{"formula": "neodymium tin oxide (Nd2Sn2O7)", "sg": "Fd-3m", "xc": "r²SCAN", "wavenumber ν̃ of the most intense IR line [cm^-1]": 356, "absolute infrared intensity of the most intense band [km/mol]": 5006, "IR intensity summed over all modes [km/mol]": 8777, "highest polar longitudinal optical phonon frequency [cm^-1]": 667}
{"formula": "monoclinic dilithium carbonate", "xc": "r²SCAN", "wavenumber ν̃ of the most intense IR line [cm^-1]": 1489, "absolute infrared intensity of the most intense band [km/mol]": 1109, "IR intensity summed over all modes [km/mol]": 3602, "highest polar longitudinal optical phonon frequency [cm^-1]": 1624}
{"formula": "MgZn2(AsO4)2", "sg": "P21/c", "xc": "r²SCAN", "wavenumber ν̃ of the most intense IR line [cm^-1]": 845, "absolute infrared intensity of the most intense band [km/mol]": 1199, "IR intensity summed over all modes [km/mol]": 6642, "highest polar longitudinal optical phonon frequency [cm^-1]": 932}
{"formula": "SrBi2O4 (strontium bismuth oxide)", "sg": "I4_1", "xc": "r²SCAN", "wavenumber ν̃ of the most intense IR line [cm^-1]": 216, "absolute infrared intensity of the most intense band [km/mol]": 825, "IR intensity summed over all modes [km/mol]": 5279, "highest polar longitudinal optical phonon frequency [cm^-1]": 567}
{"formula": "K1 Ni1 O9 P3", "sg": "R3", "xc": "r2SCAN+U and HSE06", "wavenumber ν̃ of the most intense IR line [cm^-1]": 1254, "absolute infrared intensity of the most intense band [km/mol]": 2697, "IR intensity summed over all modes [km/mol]": 8868, "highest polar longitudinal optical phonon frequency [cm^-1]": 1322}
{"formula": "SrBr2·H2O", "sg": "Pnma", "xc": "r²SCAN", "wavenumber ν̃ of the most intense IR line [cm^-1]": 552, "absolute infrared intensity of the most intense band [km/mol]": 712, "IR intensity summed over all modes [km/mol]": 2436, "highest polar longitudinal optical phonon frequency [cm^-1]": 3698}
{"formula": "Ba2HgS5 (barium mercury sulfide)", "sg": "Pnma", "xc": "r2SCAN+rVV10 and r2SCAN", "wavenumber ν̃ of the most intense IR line [cm^-1]": 355, "absolute infrared intensity of the most intense band [km/mol]": 228, "IR intensity summed over all modes [km/mol]": 1460, "highest polar longitudinal optical phonon frequency [cm^-1]": 465}
{"formula": "disodium tetrasulfide (NaS2)", "sg": "I-42d", "xc": "r²SCAN", "wavenumber ν̃ of the most intense IR line [cm^-1]": 455, "absolute infrared intensity of the most intense band [km/mol]": 46.8, "IR intensity summed over all modes [km/mol]": 344, "highest polar longitudinal optical phonon frequency [cm^-1]": 470}
{"formula": "CoGaTeO6", "sg": "P42nm", "xc": "r2SCAN+U", "wavenumber ν̃ of the most intense IR line [cm^-1]": 549, "absolute infrared intensity of the most intense band [km/mol]": 1943, "IR intensity summed over all modes [km/mol]": 6438, "highest polar longitudinal optical phonon frequency [cm^-1]": 787}
{"formula": "niobium(IV) oxide (NbO2)", "sg": "I4_1/a", "xc": "r²SCAN", "wavenumber ν̃ of the most intense IR line [cm^-1]": 566, "absolute infrared intensity of the most intense band [km/mol]": 2062, "IR intensity summed over all modes [km/mol]": 4436, "highest polar longitudinal optical phonon frequency [cm^-1]": 738}
{"formula": "Ag1 O7 P2 V1", "sg": "P2_1/c", "xc": "r2SCAN+U and HSE06", "wavenumber ν̃ of the most intense IR line [cm^-1]": 1062, "absolute infrared intensity of the most intense band [km/mol]": 2175, "IR intensity summed over all modes [km/mol]": 9781, "highest polar longitudinal optical phonon frequency [cm^-1]": 1253}
{"formula": "Mg1 P1 S2 Se1", "sg": "C2/m", "xc": "r2SCAN+rVV10 and r2SCAN", "wavenumber ν̃ of the most intense IR line [cm^-1]": 566, "absolute infrared intensity of the most intense band [km/mol]": 357, "IR intensity summed over all modes [km/mol]": 1566, "highest polar longitudinal optical phonon frequency [cm^-1]": 593}
{"formula": "Mg2 O7 P1 V1", "sg": "Cm", "xc": "r²SCAN", "wavenumber ν̃ of the most intense IR line [cm^-1]": 865, "absolute infrared intensity of the most intense band [km/mol]": 1398, "IR intensity summed over all modes [km/mol]": 10103, "highest polar longitudinal optical phonon frequency [cm^-1]": 1160}
{"formula": "Sr3Co2TaO9", "sg": "C2", "xc": "r2SCAN+U and HSE06", "wavenumber ν̃ of the most intense IR line [cm^-1]": 296, "absolute infrared intensity of the most intense band [km/mol]": 3582, "IR intensity summed over all modes [km/mol]": 30662, "highest polar longitudinal optical phonon frequency [cm^-1]": 850}
{"formula": "Ge1 Mn1 O4", "sg": "Cmmm", "xc": "r2SCAN+U and HSE06", "wavenumber ν̃ of the most intense IR line [cm^-1]": 519, "absolute infrared intensity of the most intense band [km/mol]": 2508, "IR intensity summed over all modes [km/mol]": 6896, "highest polar longitudinal optical phonon frequency [cm^-1]": 826}
{"formula": "Tm6ReO12 (thulium rhenium oxide)", "sg": "R-3", "xc": "r2SCAN and HSE06", "wavenumber ν̃ of the most intense IR line [cm^-1]": 347, "absolute infrared intensity of the most intense band [km/mol]": 6839, "IR intensity summed over all modes [km/mol]": 18530, "highest polar longitudinal optical phonon frequency [cm^-1]": 710}
{"formula": "Ca2AsPO7", "sg": "Cm", "xc": "r²SCAN", "wavenumber ν̃ of the most intense IR line [cm^-1]": 1072, "absolute infrared intensity of the most intense band [km/mol]": 902, "IR intensity summed over all modes [km/mol]": 7621, "highest polar longitudinal optical phonon frequency [cm^-1]": 1139}
{"formula": "Na2ZnSn2S6 (sodium zinc tin sulfide)", "sg": "Fdd2", "xc": "r2SCAN+rVV10 and r2SCAN", "wavenumber ν̃ of the most intense IR line [cm^-1]": 370, "absolute infrared intensity of the most intense band [km/mol]": 354, "IR intensity summed over all modes [km/mol]": 2745, "highest polar longitudinal optical phonon frequency [cm^-1]": 396}
{"formula": "LaCuTeS", "sg": "P21/c", "xc": "r²SCAN", "wavenumber ν̃ of the most intense IR line [cm^-1]": 211, "absolute infrared intensity of the most intense band [km/mol]": 342, "IR intensity summed over all modes [km/mol]": 1383, "highest polar longitudinal optical phonon frequency [cm^-1]": 291}
{"formula": "Ruddlesden–Popper Sr3Ti2O7", "sg": "I4/mmm", "xc": "r²SCAN", "wavenumber ν̃ of the most intense IR line [cm^-1]": 93, "absolute infrared intensity of the most intense band [km/mol]": 5760, "IR intensity summed over all modes [km/mol]": 19792, "highest polar longitudinal optical phonon frequency [cm^-1]": 742}
{"formula": "Cd5 S1 Se4", "sg": "P3m1", "xc": "r2SCAN+rVV10 and r2SCAN", "wavenumber ν̃ of the most intense IR line [cm^-1]": 172, "absolute infrared intensity of the most intense band [km/mol]": 608, "IR intensity summed over all modes [km/mol]": 1824, "highest polar longitudinal optical phonon frequency [cm^-1]": 290}
{"formula": "BaMg2Al2N4 (barium magnesium aluminum nitride)", "sg": "Cm", "xc": "r²SCAN", "wavenumber ν̃ of the most intense IR line [cm^-1]": 593, "absolute infrared intensity of the most intense band [km/mol]": 1254, "IR intensity summed over all modes [km/mol]": 9256, "highest polar longitudinal optical phonon frequency [cm^-1]": 775}
{"formula": "Ba2In2O5", "sg": "Ima2", "xc": "r²SCAN", "wavenumber ν̃ of the most intense IR line [cm^-1]": 273, "absolute infrared intensity of the most intense band [km/mol]": 829, "IR intensity summed over all modes [km/mol]": 5927, "highest polar longitudinal optical phonon frequency [cm^-1]": 630}
{"formula": "Pu2O2S", "sg": "P-3m1", "xc": "r2SCAN+U and PBEsol+U", "wavenumber ν̃ of the most intense IR line [cm^-1]": 309, "absolute infrared intensity of the most intense band [km/mol]": 1837, "IR intensity summed over all modes [km/mol]": 4481, "highest polar longitudinal optical phonon frequency [cm^-1]": 512}
{"formula": "Fe1 O1 Se1", "sg": "P2_1/c", "xc": "r2SCAN+U and HSE06", "wavenumber ν̃ of the most intense IR line [cm^-1]": 513, "absolute infrared intensity of the most intense band [km/mol]": 335, "IR intensity summed over all modes [km/mol]": 1306, "highest polar longitudinal optical phonon frequency [cm^-1]": 564}
{"formula": "beta-magnesium molybdate", "sg": "C2/m", "xc": "r²SCAN", "wavenumber ν̃ of the most intense IR line [cm^-1]": 729, "absolute infrared intensity of the most intense band [km/mol]": 670, "IR intensity summed over all modes [km/mol]": 3964, "highest polar longitudinal optical phonon frequency [cm^-1]": 1025}
{"formula": "RbLuS2", "sg": "R-3m", "xc": "r2SCAN+rVV10 and r2SCAN", "wavenumber ν̃ of the most intense IR line [cm^-1]": 183, "absolute infrared intensity of the most intense band [km/mol]": 1025, "IR intensity summed over all modes [km/mol]": 1293, "highest polar longitudinal optical phonon frequency [cm^-1]": 301}
{"formula": "A-site-ordered spinel CuInCr4S8", "xc": "r2SCAN and PBEsol+U", "wavenumber ν̃ of the most intense IR line [cm^-1]": 326, "absolute infrared intensity of the most intense band [km/mol]": 2223, "IR intensity summed over all modes [km/mol]": 3328, "highest polar longitudinal optical phonon frequency [cm^-1]": 391}
{"formula": "zircon-type scandium orthovanadate", "xc": "r²SCAN", "wavenumber ν̃ of the most intense IR line [cm^-1]": 788, "absolute infrared intensity of the most intense band [km/mol]": 3383, "IR intensity summed over all modes [km/mol]": 7418, "highest polar longitudinal optical phonon frequency [cm^-1]": 975}
{"formula": "CaCuF4 (calcium copper fluoride)", "sg": "I4/mcm", "xc": "PBEsol+U", "wavenumber ν̃ of the most intense IR line [cm^-1]": 313, "absolute infrared intensity of the most intense band [km/mol]": 372, "IR intensity summed over all modes [km/mol]": 1460, "highest polar longitudinal optical phonon frequency [cm^-1]": 551}
{"formula": "MgFeSi2O6", "sg": "C2/c", "xc": "r2SCAN+U and HSE06", "wavenumber ν̃ of the most intense IR line [cm^-1]": 944, "absolute infrared intensity of the most intense band [km/mol]": 1159, "IR intensity summed over all modes [km/mol]": 7030, "highest polar longitudinal optical phonon frequency [cm^-1]": 1138}
{"formula": "Cs2KCo(CN)6", "sg": "P21/c", "xc": "r²SCAN", "wavenumber ν̃ of the most intense IR line [cm^-1]": 2173, "absolute infrared intensity of the most intense band [km/mol]": 360, "IR intensity summed over all modes [km/mol]": 1824, "highest polar longitudinal optical phonon frequency [cm^-1]": 2178}